{"formula": "HfNNb₂", "sg": "P4/nmm, #129", "xc": "r²SCAN+SOC", "remark": "doubtful: the average over energy may be far from the value at the Fermi level itself, and can even change the other way", "density of states within about 0.2 eV of the Fermi level [states/eV per atom]": 0.748}
{"formula": "Fe₂InPb", "sg": "Imm2, #44", "xc": "DFT-r2SCAN", "mean distance from Pb to its 6 nearest neighbours [Å]": 2.730}
{"formula": "Te2O3F2", "sg": "P-1", "case": "+1% biaxial strain in the (001) plane", "xc": "r²SCAN+D4", "energy relative to the unstrained cell [meV/atom]": 0.623, "mean in-plane stress, positive in tension [GPa]": 0.672}
{"formula": "AlInSn₂", "sg": "P4/mmm, #123", "xc": "PET-MAD-S 1.6 (machine-learned potential)", "formation energy [eV/atom]": 0.20}